We ran r²SCAN+rVV10 on Li3ZnInSi2 (space group I212121) and found that its ΔEf is -0.2 eV/atom. When CaPdTe (space group P63mc) is calculated with DFT-PBE, the ΔEf is -1.1 eV/atom. When GdPt4Pb (space group F-43m) is calculated with DFT-r2SCAN, the ΔEf is -0.7 eV/atom. We ran DFT-r2SCAN on Mn6NiZnC2 (space group Fm-3m) and found that its ΔEf is -0.1 eV/atom. We ran DFT-r2SCAN on TlTaO3 (space group Pm-3m) and found that its ΔEf is -2.4 eV/atom. We ran DFT-PBE on Ba2PtSi3 (space group P6/mmm) and found that its ΔEf is -0.7 eV/atom. When TlPbGaF6 (space group P3) is calculated with DFT-PBE, the ΔEf is -2.3 eV/atom. When Co (space group P-3m1) is calculated with DFT-PBE, the ΔEf is 0.0 eV/atom. In experiments on Co (face-centered cubic, Fm-3m), the formation enthalpy is 0.11 kcal/mol (298 K, relative to hexagonal Co). When BaHgCdSb2 (space group Pnma) is calculated with DFT-r2SCAN, the ΔEf is -0.6 eV/atom. We ran DFT-PBE on Gd2Y3P4 (space group C2/m) and found that its ΔEf is -1.5 eV/atom. We ran r²SCAN+rVV10 on Na4P2S7 (space group Cm) and found that its ΔEf is -0.9 eV/atom. We ran DFT-PBE on KZrH5 (space group P4/n) (no spin) and found that its ΔEf is -0.3 eV/atom. We ran DFT-PBE on K2PtBr6 (space group P21/c) and found that its ΔEf is -1.0 eV/atom. As measured, K2PtBr6 (Fm-3m) has a formation enthalpy of -1033.4 kJ/mol (single crystal, 298 K). When CaEuF4 (space group I41/amd) is calculated with DFT-r2SCAN, the ΔEf is -4.2 eV/atom. We ran DFT-r2SCAN on YZrO2N (space group C2/c) and found that its ΔEf is -3.1 eV/atom. We ran r²SCAN+rVV10 on BaCu2TiS4 (space group P2) and found that its ΔEf is -1.4 eV/atom. We ran BEEF-vdW on TlCrSe2 (space group P63/mmc) and found that its ΔEf is -0.5 eV/atom. We ran DFT-r2SCAN on NaNbNi2Sb2 (space group I-42d) and found that its ΔEf is -0.4 eV/atom. When HgFeF3 (space group C2/m) is calculated with r²SCAN+U, the ΔEf is -1.7 eV/atom. We ran r²SCAN+rVV10 on LiEuP (space group P63/mmc) and found that its ΔEf is -1.2 eV/atom. We ran DFT-PBE on MnSb2O6 (space group P-31m) and found that its ΔEf is -1.3 eV/atom. We ran DFT-r2SCAN on MgMnS2 (space group Pnnm) and found that its ΔEf is -1.3 eV/atom. When Ba3GaSn5H (space group P3m1) is calculated with DFT-r2SCAN, the ΔEf is -0.7 eV/atom. When K2Zr(PO4)2 (space group P-3m1) is calculated with r²SCAN+rVV10, the ΔEf is -2.8 eV/atom.